DFT-PBE run on Sr₃Ag₂Zn₄Ga₆ in I4/mmm finished: formation energy from the elements = -0.3 eV per atom
DFT (r2SCAN) run on GdAuAl₃ in P4/mmm finished: formation energy from the elements = -0.6 eV per atom
r2SCAN+U run on perovskite NaUO₃ finished: formation energy from the elements = -3.1 eV per atom [experiment: formation enthalpy = -1494.9 kJ/mol (298.15 K, solution calorimetry)]
r2SCAN+rVV10 run on Tl2Cd3PoTe3 in P21/m finished: formation energy from the elements = -0.4 eV per atom